compound; symmetry; case; functional; remark; result
monoclinic Na3TaF8; C2/c; pressure: 2 GPa; r2SCAN; -; "longest Ta–X distance (X = first-shell neighbor) 2.048 Å; relative volume change -3.455 %"
monoclinic Hf2TiO; Cc; -; HSE06; -; volume per atom 16 Å3/atom
W6Ni7; R-3m; +0.5% biaxial strain in the (0001) plane; MEAM (force field); -; "strain energy per atom 159.0 meV atom⁻¹; average in-plane stress (tensile positive) -7.949 GPa"
tetragonal ZrTe3; P4/nmm; -; LDA; doubtful: it includes the strain energy of another functional's geometry; E_f -0.4 eV per atom
xenotime-type LuAsO4; -; -; vdW-DF-C09; -; computed energy band gap 3.7 eV
orthorhombic TiVGe4; F222; -; r2SCAN; -; "lattice constant a 4.924 Å; length of lattice vector b 8.504 Å; unit-cell parameter c 8.662 Å; density 7.128 g/cm^3; ⟨dNN⟩ 2.588 Å; shortest Ti–neighbor distance in the first coordination shell 2.590 Å"
tetragonal Ca2HfO4; I4/mmm; -; SevenNet-l3i5 (machine-learned potential); -; softest optical mode frequency at q = 0 (negative if unstable) -117.3 1/cm
NaAgI6; P-1; +0.75% biaxial strain in the (001) plane; r2SCAN; -; volume per atom 45 Å3/atom